Simulation summary

When oxygen interstitial close to the amorphous HfO2/amorphous InGaZn4O7 interface (0.5 Å into the amorphous InGaZn4O7 from interface 1, bonded to 1 Ga + 1 In + 2 Zn at charge 0, bonded to 1 Ga + 1 In + 2 Zn at charge -2) is calculated with DFT-r2SCAN (remark: one site in one model; a metastable level in HSE06; the glass itself may hold the carrier; includes a wider rearrangement of the stack; the defect moves or rebonds away from this site; the same calculation in HSE06 missed its lab check), the ε(0/-1) − E_VBM, a-InGaZn4O7 is 1.00 eV and the ε(-1/-2) − E_VBM, a-InGaZn4O7 is 0.89 eV.

When oxygen interstitial close to the amorphous Al2O3/amorphous InGaZn4O7 interface (0.7 Å into the amorphous Al2O3 from interface 1, bonded to 1 Al + 3 Zn at charge +1, bonded to 1 Al + 1 Ga + 1 Zn at charge -2) is calculated with DFT-r2SCAN (remark: one site in one model; a metastable level in HSE06; the glass itself may hold the carrier; the defect moves or rebonds away from this site; not converged with the cell's size; the same calculation in HSE06 missed its lab check), the ε(0/-1) − E_VBM, a-InGaZn4O7 is 0.10 eV.